DFT results

Within DFT-LDA, intermetallic Sc2PdAg in Fm-3m, #225 is found to have a calculated band gap of 0.00 eV.

the magnesium hafnium zirconium nitride Mg3Hf5ZrN3 in Cm, #8 was studied in r2SCAN meta-GGA, where its calculated band gap equals 0.00 eV.

Within DD-PBE0, the indium aluminum nitride InAlN2 in R-3m, #166 (under an applied pressure of 5 GPa) is found to have a calculated band gap of 3.16 eV. In experiments on Al0.5In0.5N (alloy, wurtzite, P63mc), the optical gap is 2.56 eV (film, sputtered on sapphire, degenerate n-type 10^20-10^21 cm-3, Burstein-Moss shifted).

the sodium indium bismuth iodide Na2InBiI6 in R3, #146 was studied in DD-PBE0, where its calculated band gap equals 2.66 eV.